Simulation summary

crystal	symmetry	case	functional	remark	enthalpy of formation [eV/atom]	expt.
MoReSe4	P-6m2	-	vdW-DF	doubtful: it includes the strain energy of another functional's geometry	-0.28	-
Li3SeS2	P4/mmm	-	MACE-MPA-0 (machine-learned potential)	-	-0.73	-
CsAlH4	Pnma	-	PET-MAD-S 1.6 (machine-learned potential)	-	-0.27	CsAlH4 (phase not stated): formation enthalpy = -165 kJ/mol (298 K)
In<sub>4</sub>Te<sub>2</sub>SeS	-	freestanding sheet	LDA	doubtful: it includes the strain energy of another functional's geometry	-0.34	-